| Formula | Space group | Functional | Remark | Result |
|---|---|---|---|---|
| −2.4%-strained AlN/GaN heterojunction with a 14 ML barrier, a top contact of NbN and In incorporated in channel plane 4 | - | LDA | planes in order from the GaN | carrier density per unit area 33.0 10¹²/cm²; mean energy barrier height 1.88 eV; lowest buckling distance among the nitride planes 0.58 angstrom; depth of the confined electron gas 7.67 angstrom; sub-band separation 1.15 eV |
| Sr3ErRhO6 | R-3c | r²SCAN | 4f moments left out | total magnetic moment per atom 0.00 μB/atom |